{"formula": "Co2FeIr", "sg": "No. 123", "xc": "r2SCAN", "electrons per atom (filled shells, Fe 3d)": 6.6, "band centre from the Fermi level (filled shells, Fe 3d) [eV]": -3.21, "electrons per atom (filled shells, Co 3d)": 7.7, "band centre from the Fermi level (filled shells, Co 3d) [eV]": -2.77, "electrons per atom (filled shells, Ir 5d)": 8.2, "band centre from the Fermi level (filled shells, Ir 5d) [eV]": -3.26}
{"formula": "B6Nb4Ta", "sg": "No. 65", "xc": "r2SCAN", "electrons per atom (filled shells, Ta 5d)": 3.9, "band centre from the Fermi level (filled shells, Ta 5d) [eV]": -4.59, "electrons per atom (filled shells, Nb 4d)": 4.1, "band centre from the Fermi level (filled shells, Nb 4d) [eV]": -3.30, "electrons per atom (filled shells, B 2p)": 2.5, "band centre from the Fermi level (filled shells, B 2p) [eV]": -5.12}
{"formula": "Sr3BrCl5", "sg": "C2/m", "xc": "r²SCAN+rVV10", "electrons per atom (filled shells, Br 4p)": 5.8, "band centre from the valence band top (filled shells, Br 4p) [eV]": -0.64, "electrons per atom (filled shells, Cl 3p)": 5.8, "band centre from the valence band top (filled shells, Cl 3p) [eV]": -1.23}
{"formula": "InNbTi6", "sg": "No. 200", "xc": "r2SCAN", "electrons per atom (filled shells, In 5p)": 2.9, "band centre from the Fermi level (filled shells, In 5p) [eV]": -2.41}